Simulation summary

At the r²SCAN+rVV10 level, CH2 on amorphous SiO2 with 4.1 OH/nm² (coverage 0.69 per nm², reacted: CH3 (with H from the surface, on O)) (remark: this method missed its lab check; one small patch, and a learned potential made the glass; the surface is metastable, as it has a lower form; other products may be lower) shows a reactive chemisorption energy, gas-phase reference (negative = exothermic) of -3.85 eV.

At the r²SCAN+rVV10 level, AlMe3 adsorbed on Ge(100)-(2×1), with one OH and one H on each dimer, and every OH on the same side of the row (coverage 0.78 per nm², reacted: split into AlC2H7O (with OH from the surface, on O) and CH3 (on Ge), 1 Al-C bond opened) (remark: not checked against measurements; counts from the monomer, though the vapour can be largely dimers; other products may be lower) shows a reactive chemisorption energy, gas-phase reference (negative = exothermic) of -2.70 eV.

At the RPBE-D3//r²SCAN+rVV10 level, SiH2(NHtBu)2 adsorbed on hydroxylated anatase TiO2(001), with 4.7 terminal OH per nm² (coverage 0.39 per nm², reacted: its Si on 1 O, rearranged, and in the adsorbate 1 Si-H bond opened and 1 N-H bond formed) (remark: not checked against measurements; electrons probably enter the slab's conduction band, so it's sensitive to the cell and method; the real surface's reconstruction is left out; other products may be lower) shows a reactive chemisorption energy, gas-phase reference (negative = exothermic) of -1.63 eV.

According to RPBE-D3//r²SCAN+rVV10, WOCl4 on clean Si(100)-p(2×2) with buckled dimers (coverage 0.85 per nm², reacted: split into WOCl2 (on Si) and 2 × Cl (on Si), 2 W-Cl bonds opened) (remark: the same calculation in r2SCAN+rVV10 missed its lab check; other products may be lower) has a reactive chemisorption energy, gas-phase reference (negative = exothermic) of -3.76 eV.